Computed values

| Formula | Space group | Case | Theory | On-site force constant (stiffest axis, with all other atoms held) [eV/Å²] | On-site force constant (middle axis, with all other atoms held) [eV/Å²] | On-site force constant (softest axis, with all other atoms held) [eV/Å²] |
|---|---|---|---|---|---|---|
| cubic C (carbon) | Fd-3m, no. 227 | nearest-neighbor S_C–S_C pair, charge -1, Cs symmetry, atom: the defect's S, with 6 C and 1 S as neighbours | r²SCAN | 71.8 | 43.0 | 29.9 |
| zinc-blende gallium arsenide | F-43m, no. 216 | nearest-neighbor Ga_As–N_As pair, charge -2, Cs symmetry, atom: the defect's N, with 4 Ga as neighbours | r²SCAN | 11.3 | 9.93 | 8.21 |
| zinc-blende Si0.5Ge0.5 | - | nearest-neighbor P_Ge–O_i pair, an ordered alloy, charge +1, Cs symmetry, atom: the defect's O, with 1 Si and 1 Ge as neighbours | r²SCAN | 49.3 | 5.85 | 1.24 |
| diamond-cubic germanium | - | nearest-neighbor Al_Ge–P_Ge pair, at the measured lattice, charge 0, C3v symmetry, atom: the defect's P, with 3 Ge and 1 Al as neighbours | r²SCAN | 11.6 | 10.7 | 10.7 |